According to HSE06, oxygen vacancy (V_O) in a-InGaZnO4 (Fermi energy at EC, chemical potential set by ½O2) (remark: a learned potential made the glass; not checked against measurements; some of its traps are shallow in r2SCAN, and may ionise in a larger cell) has a std. dev. of formation energy over sites, q = 0 of 0.47 eV.
According to HISS, H at an interstitial site in amorphous In-Ga-Zn oxide (In:Ga:Zn = 2:1:1 at. ratio) (Fermi energy at EC, chemical potential set by ½H2) (remark: a learned potential made the glass; not checked against measurements) has a std. dev. of formation energy over sites, q = +1 of 0.26 eV and a standard deviation σ of the site-resolved formation energies at charge -1 (hydridic H only at charge -1) of 0.29 eV.
According to HSE06, V_O in amorphous In-Ga-Zn-O (In:Ga:Zn = 2:1:3 at. ratio) (Fermi energy at EC, chemical potential set by ½O2) (remark: a learned potential made the glass; not checked against measurements; some of its traps are shallow in r2SCAN, and may ionise in a larger cell) has a std. dev. of formation energy over sites, q = 0 of 0.39 eV.
At the HISS level, H at an interstitial site in amorphous In-Ga-Zn oxide (In:Ga:Zn = 10:1:1 at. ratio) (Fermi energy at EC, chemical potential set by ½H2) (remark: a learned potential made the glass; not checked against measurements; some of its traps are shallow in r2SCAN, and may ionise in a larger cell) shows a std. dev. of formation energy over sites, q = -1 of 0.56 eV.
At the HISS level, the V_O+H complex in a-InZnO with In:Zn = 2:1 (EF at the CBM, chemical potentials referenced to ½O2 and ½H2) (remark: a learned potential made the glass; not checked against measurements; some of its traps are shallow in r2SCAN, and may ionise in a larger cell) shows a std. dev. of formation energy over sites, q = -1 of 0.76 eV.
At the DD-PBE0 level, an O vacancy holding one H in amorphous In-Ga-Zn oxide (In:Ga:Zn = 3:2:1) (Fermi level at the conduction band minimum, against ½O2 and ½H2) (remark: a learned potential made the glass; not checked against measurements) shows a std. dev. of formation energy over sites, q = +1 of 0.29 eV.
According to HISS, substitutional Cl on the O site in amorphous In-Zn-O (In:Zn = 1:1) (EF at the CBM, chemical potentials referenced to ½Cl2 and ½O2) (remark: a learned potential made the glass; not checked against measurements; the sites that gave a value needn't be typical; some sites trap no further electrons; some of its traps are shallow in r2SCAN, and may ionise in a larger cell) has a std. dev. of formation energy over sites, q = -1 of 0.83 eV.
According to r2SCAN, substitutional F on the O site in amorphous Ga-Zn-O (Ga:Zn = 1:5) (EF at the CBM, chemical potentials referenced to ½F2 and ½O2) (remark: a learned potential made the glass; not checked against measurements) has a std. dev. of formation energy over sites, q = +1 of 0.31 eV.
At the r2SCAN level, F at an interstitial site in amorphous In-Ga-Zn oxide (In:Ga:Zn = 4:1:1 at. ratio) (Fermi energy at EC, chemical potential set by ½F2) (remark: a learned potential made the glass; not checked against measurements) shows a std. dev. of formation energy over sites, q = -1 of 0.23 eV.
At the HSE06 (relaxed in HSE06) level, the O-site Cl dopant in a-In2O3 (EF at the CBM, chemical potentials referenced to ½Cl2 and ½O2) (remark: a learned potential made the glass; not checked against measurements; some sites trap no further electrons) shows a std. dev. of formation energy over sites, q = +1 of 0.50 eV.
At the DD-PBE0 level, H interstitial in an amorphous In-Zn mixed oxide (In:Zn = 1:3 by moles of metal) (Fermi energy at EC, chemical potential set by ½H2) (remark: a learned potential made the glass; not checked against measurements) shows a std. dev. of formation energy over sites, q = +1 of 0.19 eV.
At the HSE06 level, an O vacancy holding one H in amorphous In-Ga-Zn oxide (In:Ga:Zn = 4:2:3) (Fermi level at the conduction band minimum, against ½O2 and ½H2) (remark: a learned potential made the glass; not checked against measurements) shows a std. dev. of formation energy over sites, q = +1 of 0.29 eV.
According to DD-PBE0, H interstitial in an amorphous Ga-Zn mixed oxide (Ga:Zn = 5:1 by moles of metal) (Fermi energy at EC, chemical potential set by ½H2) (remark: a learned potential made the glass; not checked against measurements; some of its traps are shallow in r2SCAN, and may ionise in a larger cell) has a std. dev. of formation energy over sites, q = -1 of 0.29 eV.
According to r2SCAN, F on O's site in amorphous In-Ga-Zn oxide (In:Ga:Zn = 3:1:2) (Fermi level at the conduction band minimum, against ½F2 and ½O2) (remark: a learned potential made the glass; not checked against measurements; some sites trap no further electrons) has a std. dev. of formation energy over sites, q = +1 of 0.35 eV.
According to r2SCAN, the fluorine-on-oxygen substitutional defect in amorphous indium-gallium-zinc oxide (In:Ga:Zn molar ratio of 2:1:2) (EF at the CBM, chemical potentials referenced to ½F2 and ½O2) (remark: a learned potential made the glass; not checked against measurements; some sites trap no further electrons; some of its traps are shallow in r2SCAN, and may ionise in a larger cell) has a std. dev. of formation energy over sites, q = -1 of 0.48 eV.
At the DD-PBE0 level, interstitial H in amorphous In-Ga-Zn oxide (In:Ga:Zn = 1:2:1) (Fermi level at the conduction band minimum, against ½H2) (remark: a learned potential made the glass; not checked against measurements; some of its traps are shallow in r2SCAN, and may ionise in a larger cell) shows a std. dev. of formation energy over sites, q = -1 of 0.39 eV.